DFT results

Sr3TiFe2O9 (P-3m1, #164), neutral O-site vacancy (next to 1 Fe and 1 Ti), 45 atoms/cell
functional: r²SCAN+rVV10
N(E) within ~0.4 eV of E_F: 0.130 states/eV per atom
spin polarization near the Fermi level: -10.21 %
net magnetic moment of the simulation cell (spin only): 25.92 μ_B
maximum local spin moment: 3.718 μ_B

Pb4SSe3 (1 0 0) surface (P2_1/m, #11), 8.6 Å thick film
functional: r2SCAN meta-GGA
ionisation energy: 4.8 eV

Bi4S5Se (C2/m, #12)
functional: HSE12s
theoretical minimum direct energy gap: 1.084 eV

SrLaCuTe3 (Cmcm, #63)
functional: r2SCAN meta-GGA
length of lattice vector a: 4.455 Å
unit cell dimension b: 14.56 Å
lattice parameter c: 11.96 Å

L12 TiPd3 (3 1 1) surface (Pm-3m, #221), 3.5 Å thick film
functional: r2SCAN meta-GGA
E_surf: 2.1 J/m2

LiBeN (0 0 1) surface (P2_1/c, #14), 11.8 Å thick film
functional: HSE06 hybrid DFT
theoretical minimum direct energy gap: 2.876 eV

VNi3Se4 (P-43m, #215)
functional: HSE12
N(E) within ~0.4 eV of E_F: 0.659 states/eV per atom

MnMoP2 (P6_3/mmc, #194), neutral Mo-site vacancy, 32 atoms/cell
functional: HSE06 hybrid DFT
N(E) within ~0.4 eV of E_F: 0.330 states/eV per atom
spin polarization near the Fermi level: -31.06 %
net magnetic moment of the simulation cell (spin only): 20.27 μ_B
maximum local spin moment: 3.022 μ_B